Simulation summary

a-In-Ga-O (cation ratio In:Ga = 1:2), Ga atom (bonded to 4 O; 3.61 Å from the defect) at an O vacancy holding one H (charge -1; as H on metal; the missing O was bonded to 3 Ga; nearest metals Ga at 1.9 Å, Ga at 2.1 Å, Ga at 2.4 Å, Ga at 2.7 Å and Ga at 3.4 Å)
functional: r2SCAN
remark: not checked against measurements; a learned potential made the glass; it may ionize in a larger cell; metals trap two of the electrons, and in HSE06 such forms are almost never as stable as charge +1; without the cell's charged background, about 0.2 eV higher per unit of positive charge; with the core hole its sign may differ
Ga 1s XPS binding energy shift (initial-state approximation) referenced to the mean of all Ga sites in the defect-free film: -0.01 eV
Ga 1s binding energy shift without final-state effects, relative to the same atom in the absence of the defect: -0.16 eV

(0001) face of beta-Si$_{3}$N$_{4}$ carrying 6.0 NH$_{2}$ sites and 6.0 NH sites per nm², band of the antisymmetric Si-C stretch of CH3 bonded to Si (mixed with the rock of CH3 bonded to Si; skeletal bend at Si bonded to two C and two N; the higher in wavenumber of 2 such; one mode per cell) at the reacting site after the step N-H* + SiMe2(NMe2)2 → N-SiMe2(NMe2)* + HNMe2, 1.5 nm² per periodic cell
functional: PBEsol
remark: such values missed their lab check in r2SCAN+rVV10; the product may have lower forms
harmonic vibrational wavenumber ν̃: 761 cm^-1

reaction Rh(MeCp)(chd)* → Rh(cyclo[C(CH2)CHCHCHCH])(chd)* + H* on Rh(211) precovered with 1.7 (MeCp) per nm², 1.78 nm² cell, chd: 1,3-cyclohexadiene
functional: harmonic transition-state theory on RPBE//rev-vdW-DF2
remark: an adsorbed state may be short-lived; the layer has a lower arrangement that the search missed; may be too fast, as any rise to the separated fragments isn't counted; the reactant is unbound in this method, so this means little
log10 k$_{fwd}$ (s⁻¹) at 200 °C: 7.5
log10 k$_{fwd}$ (s⁻¹) at 300 °C: 8.4
log10 k$_{fwd}$ (s⁻¹) at 400 °C: 9.1

cyclo[CH(SiI$_{2}$)CHCHCHCH]* + * → cyclo[CH(SiI)CHCHCHCH]* + I* on CoSi$_{2}$(110) (Co/Si-terminated)
functional: harmonic transition-state theory on r²SCAN+rVV10//rev-vdW-DF2
remark: the same calculation in rev-vdW-DF2 missed its lab check on barriers; no saddle, as the path falls straight to the products
log10 of the backward rate constant in site⁻¹ s⁻¹ at 300 °C and unit coverages: 10.2